At the r2SCAN meta-GGA level, monoclinic BaBr₂·2H₂O (space group C2/c, #15) shows a m*_DOS (electrons) of 0.35 m₀, a CB effective density of states at 300 K of 5.3e+18 cm⁻³, a gap to the next-higher conduction band of 1.18 eV, a hole eff. mass of 2.9 m₀, a DOS effective mass m*_DOS (holes) of 4.1 m₀ and a Nv at 300 K of 2.1e+20 cm⁻³.

At the r2SCAN meta-GGA level, La2YMg9 (space group R-3m) shows an elastic stiffness constant C11 of 58.2 GPa, an elastic stiffness constant C12 of 31.0 GPa, an elastic stiffness constant C13 of 24.3 GPa, an elastic stiffness constant C33 of 75.7 GPa, an elastic stiffness constant C44 of 22.4 GPa and an elastic stiffness constant C14 of 1.7 GPa.

At the r2SCAN meta-GGA level, LaC2AtO6 (space group C2/c) shows an electric field gradient Vzz at At of 466 ×10²¹ V/m² and an asymmetry parameter η of the At EFG tensor of 0.00.

According to r2SCAN meta-GGA, BaRh12P6 (space group R-3m) has a ρλ figure of merit along the worst transport axis of 22.9 ×10⁻¹⁶ Ω m².

According to r2SCAN meta-GGA, tetragonal AlMoV₄ (space group P4/mmm, #123) has an unscreened free-electron (Drude) plasma energy of 3.58 eV, a minimum unscreened ħω_p over polarizations of 2.19 eV, a lowest-energy plasmon of 15.81 eV, a Q_LSP (−ε′/ε″) at 633 nm of 0.17, a solar absorptance αs (opaque) of 39 % and a VLT (10 nm film) of 18 %.

According to r2SCAN meta-GGA, Sc2Mo3Si4 (space group Pnma) has an occupation n_3d per Sc atom of 2.0, an occupied Sc 3d band centre relative to EF of -2.46 eV, an occupation n_4d per Mo atom of 5.5, an occupied Mo 4d band centre relative to EF of -2.73 eV, an occupation n_3p per Si atom of 2.8 and an occupied Si 3p band centre relative to EF of -3.74 eV.

At the r2SCAN meta-GGA level, Sc2ZrAu6 (space group C2/m) shows an ε2 at 0.5 eV excluding the intraband (Drude) term of 88, an ε2 at 0.75 eV excluding the intraband (Drude) term of 47, an ε2 at 1 eV excluding the intraband (Drude) term of 28, an ε2 at 1.25 eV excluding the intraband (Drude) term of 18, an ε2 at 1.5 eV excluding the intraband (Drude) term of 18 and an ε2 at 2 eV excluding the intraband (Drude) term of 17.

According to r2SCAN meta-GGA, tetragonal Ta₂ZrScC₄ (space group I4/mmm, #139) (remark: metallic, and in good metals electrons carry most of the heat) has a K/G of 1.29, a longitudinal speed of sound of 7.55 km/s, a transverse wave speed cT of 4.65 km/s, an average sound velocity of 5.13 km/s, a ΘD of 672 K and a κ_min of 1.8 W/mK.